Simulation summary

formula & system & functional & minimum molecule–inhibitor H–H distance [Å] & vertical position of the precursor's Ru atom relative to the topmost non-hydrogen atom of the unperturbed layer, positive above [Å] & net QTAIM (Bader) charge of the adsorbed species [e] \\
\hline
clean Ru(0001) & (1-ethyl-1,4-cyclohexadiene)(ethylbenzene)ruthenium adsorbed on a full inhibitor layer of acetic acid (bound by AcOH → C2H3O2* + ½ H2; 7.6 per nm²), less one molecule per cell,, 1.57 nm² cell & r2SCAN+rVV10 & 2.20 & 3.9 & 0.01 \\